Simulation summary

When the (20-1) surface of ZrS (C2/m) is calculated with r2SCAN meta-GGA, the specific surface energy is 0.8 J m-2.

We ran r2SCAN meta-GGA on the (10-10) surface of Zr2Sn (P63/mmc) and found that its specific surface energy is 1.6 J m-2.

When the (31-1) surface plane of SnLa3LiTe3 (Cc) is calculated with r2SCAN+rVV10 (remark: may be polar), the specific surface energy is 0.7 J m-2.

When the (110) surface of Ta6NbVP8 (Cmm2) is calculated with r2SCAN meta-GGA, the specific surface energy is 2.4 J m-2.

When the (331) surface of IrSiTe (Fdd2) is calculated with r2SCAN+rVV10 (remark: may be polar), the specific surface energy is 1.5 J m-2.

When the (001) surface plane of double perovskite NbAlCa2O6 is calculated with r2SCAN meta-GGA, the specific surface energy is 1.4 J m-2.

When the (10-6) surface plane of Cd3Ba2O5 (C2/m) is calculated with r2SCAN meta-GGA, the specific surface energy is 0.7 J m-2.

When the (0001) surface plane of Ti3Al2Se8Br2 (R-3m) is calculated with r2SCAN+rVV10, the specific surface energy is 0.1 J m-2.

When the (100) surface plane of Chevrel-phase Mo3MgSe4 (P-1) is calculated with r2SCAN meta-GGA (remark: may be polar), the specific surface energy is 0.6 J m-2.

We ran r2SCAN meta-GGA on the (0001) surface plane of AlFe4Ta3Sb2 (P3m1) (spin-restricted) (remark: may be polar) and found that its specific surface energy is 1.8 J m-2.

We ran r2SCAN meta-GGA on the (320) surface of MgBeSe2 (Pna21) and found that its specific surface energy is 0.5 J m-2.

When the (22-1) surface plane of ordered Ge0.25Si0.75O2 (Cc) is calculated with r2SCAN meta-GGA (remark: perhaps lowered by a distortion), the specific surface energy is 1.8 J m-2.

We ran DFT (PBEsol) on the (010) surface plane of Au4Pd4NiTa (Cmmm) (spin-restricted) and found that its specific surface energy is 1.0 J m-2.

We ran r2SCAN meta-GGA on the (15-3) surface of Na5Ta12N20 (C2/m) and found that its specific surface energy is 1.0 J m-2.

We ran r2SCAN meta-GGA on the (103) surface of SrCu2Ge2 (I4/mmm) and found that its specific surface energy is 0.9 J m-2.

When the (101) surface plane of PtNiSi (Pnma) (spin-restricted) is calculated with r2SCAN meta-GGA, the specific surface energy is 1.7 J m-2.

We ran DFT (PBEsol) on the (111) surface plane of Ni6NbSi (Pm-3m) (spin-restricted) and found that its specific surface energy is 2.1 J m-2.

When the (21-1) surface plane of TaSbO5 (P21/c) is calculated with r2SCAN meta-GGA, the specific surface energy is 1.2 J m-2.

When the (101) surface plane of AlNaSi2C3 (P42/mmc) is calculated with r2SCAN meta-GGA, the specific surface energy is 1.0 J m-2.

When the (116) surface plane of MoLa2O6 (I41/acd) is calculated with r2SCAN meta-GGA, the specific surface energy is 0.6 J m-2.

We ran r2SCAN meta-GGA on the (100) surface plane of Sc3La5O12 (P-1) and found that its specific surface energy is 1.1 J m-2.

We ran r2SCAN meta-GGA on the (211) surface plane of Sn2Rh3RuFe2 (Pn-3m) and found that its specific surface energy is 1.7 J m-2.

When the (001) surface plane of Ra3SiO (Pnma) is calculated with r2SCAN+rVV10, the specific surface energy is 0.6 J m-2.

We ran r2SCAN meta-GGA on the (103) surface plane of Ga2BeSiN4 (I-4) (remark: may be polar) and found that its specific surface energy is 2.9 J m-2.